| Compound | Space group | Theory | Density of states within about 0.2 eV of the Fermi level [states/eV per atom] |
|---|---|---|---|
| Cu3Pd | Cmcm | DFT-r2SCAN | 0.310 |
| Mo6V | R-3m | N12 | 0.545 |